Calculated properties

Compound & System & Functional & Remark & Result \\
\hline
gaseous Cu(hfac)2 & name: bis(hexafluoroacetylacetonato)copper & r2SCAN-D4//ωB97X-D3(BJ) & not checked against measurements; a ground state's spin is unsure & adiabatic ionization energy 9.27 eV \\
(10$\bar{1}$0) LaCl$_{3}$ surface & reaction La(NH2)2* + Cl* → La vacancy + LaCl(NH2)2(g) at a top La atom (originally bonded to 8 Cl), lateral cell area of 1.96 nm² & rev-vdW-DF2//r2SCAN+rVV10 & not checked against measurements & E$_{des}$ of the etch product 4.80 eV \\
amorphous In-Zn oxide (In:Zn = 1:5) & O atom (neighbours Zn at 1.96 Å (which has 4 O), Zn at 1.97 Å (4 O), In at 2.18 Å (6 O), Zn at 2.35 Å (5 O)), defect-free, quenched sample 6, 1 eV broadening, energy scale calibrated to ZnO's measured peak & r2SCAN with half a core hole & such values missed their lab check; a learned potential made the glass & leading-edge position of the O K-edge XAS at σ$_{abs}$ = 0.25 Mb 531.28 eV; spectral centroid E$_{c}$ of the oxygen K-edge absorption in the range 528 to 548 eV 538.42 eV; O K-edge XAS peak position (1st of 3 peaks) 533.9 eV; O K-edge absorption peak energy (2nd of 3 peaks) 537.0 eV; O K-edge absorption peak energy (3rd of 3 peaks) 542.6 eV \\
SiH$_{3}$SiH$_{2}$SiH$_{2}$* dissociation into SiH$_{3}$SiH$_{2}$* and SiH$_{2}$* on the Si/Ti-terminated Ti$_{5}$Si$_{3}$(0001) surface & - & RPBE//rev-vdW-DF2 & the program warned about an electronic state; an adsorbate has partly split; only an estimate, as no saddle converged & intrinsic activation energy of the surface step, from the adsorbed reactant 0.88 eV \\